Simulation summary

- GaInS2Se in a single α-In2Se3-type layer with bottom-up stacking S, Ga, Se, In, S, polar form with its fourfold metal at the bottom, uniform polarization reversal at fixed lattice, starting from fourfold metal below and sixfold above, s = path length over all atoms: r2SCAN+rVV10 (remark: not checked against measurements) ΔE at s = 0.34 Å 9.7 meV per 5-atom cell, ΔE at s = 0.68 Å 34.2 meV per 5-atom cell, ΔE at s = 1.02 Å 68.2 meV per 5-atom cell, ΔE at s = 1.36 Å 107.8 meV per 5-atom cell, ΔE at s = 1.71 Å 153.5 meV per 5-atom cell, ΔE at s = 2.04 Å 207.5 meV per 5-atom cell